Task: estimate the DFT-r2SCAN result for a trigonal In3Nb3Ta12N7(0001) slab [P-31m].
Answer: γ_surf 0.23 J m-2

Q: What does DFT-PBEsol give for the (11-20) surface of LaNiZn [P-62m] (no spin)?
A: The γ_surf is 1.17 J m-2.